Computed values

Task: estimate the r2SCAN+rVV10 result for VTaSc2O8 (I-4) ((001)-plane biaxial strain: +3%).
Answer: directional harmonic mean hole mass ⟨1/m_h*⟩⁻¹ 2.060 mₑ, strain-induced change in total energy 22.68 meV/atom and half-trace of the in-plane stress tensor (compression negative) 10.56 GPa

Task: estimate the GGA-PBEsol result for a freestanding sheet of SnBrI.
Answer: directional harmonic mean hole mass ⟨1/m_h*⟩⁻¹ 1.059 mₑ and mean in-plane stiffness (2D Young's modulus) 15.33 N/m

In experiments on unstrained GaN (P63mc), the hole mass is 0.6 m_e (300 K).
Q: What does GGA-PBE give for GaN ((0001)-plane biaxial strain: -0.75%)?
A: The directional harmonic mean hole mass ⟨1/m_h*⟩⁻¹ is 0.418 mₑ, the strain-induced change in total energy is 1.700 meV/atom and the half-trace of the in-plane stress tensor (compression negative) is -3.095 GPa.

Task: estimate the GGA-PBEsol result for Ruddlesden–Popper Ti3La2Na2O10 (remark: doubtful).
Answer: directional harmonic mean hole mass ⟨1/m_h*⟩⁻¹ 1.675 mₑ

Q: What does WC give for Al3YN4 (Pm-3m) (with the lattice vectors of ScAl3N4)?
A: The directional harmonic mean hole mass ⟨1/m_h*⟩⁻¹ is 0.411 mₑ.

Q: What does r2SCAN+rVV10 give for ZnPb2F6 (I4/mmm)?
A: The directional harmonic mean hole mass ⟨1/m_h*⟩⁻¹ is 1.163 mₑ.

Q: What does LDA give for ordered Sn0.25Ge0.75Se0.75Te0.25 (Pm)?
A: The directional harmonic mean hole mass ⟨1/m_h*⟩⁻¹ is 0.309 mₑ.

Task: estimate the LDA result for Zr3Si3N8 (R3) (-3% biaxial strain in the (0001) plane).
Answer: directional harmonic mean hole mass ⟨1/m_h*⟩⁻¹ 1.543 mₑ

Q: What does r²SCAN give for Si2GeN4 (P2_1/m)?
A: The directional harmonic mean hole mass ⟨1/m_h*⟩⁻¹ is 1.121 mₑ.

Q: What does mBJ give for Si2GeO6 (C222) ((010)-plane biaxial strain: -1%) (remark: doubtful)?
A: The directional harmonic mean hole mass ⟨1/m_h*⟩⁻¹ is 3.711 mₑ.

Q: What does GLLB-SC give for AgYSTe (Pmm2) ((001)-plane biaxial strain: -2%)?
A: The directional harmonic mean hole mass ⟨1/m_h*⟩⁻¹ is 0.613 mₑ.

Task: estimate the TPSS result for a freestanding sheet of InS (+0.75% in-plane uniaxial strain perpendicular to the shortest lattice vector) (remark: doubtful).
Answer: directional harmonic mean hole mass ⟨1/m_h*⟩⁻¹ 3.594 mₑ

Task: estimate the rVV10 result for HfCl4 (P2/c) (remark: doubtful).
Answer: directional harmonic mean hole mass ⟨1/m_h*⟩⁻¹ 1.520 mₑ

Q: What does GGA-PBE give for ordered Ge1.5Sn1.5N4 (Pm) (uniaxial [001] strain of +2%, laterally clamped) (remark: doubtful)?
A: The directional harmonic mean hole mass ⟨1/m_h*⟩⁻¹ is 2.391 mₑ.

Task: estimate the r2SCAN+D3(BJ) result for Sn4S5Se3 (Pm) (Pm order with 50% unlike pairs).
Answer: directional harmonic mean hole mass ⟨1/m_h*⟩⁻¹ 0.648 mₑ

Task: estimate the GGA-PBEsol result for ordered Hf0.25Zr0.75O2 (Amm2) (remark: doubtful).
Answer: directional harmonic mean hole mass ⟨1/m_h*⟩⁻¹ 1.619 mₑ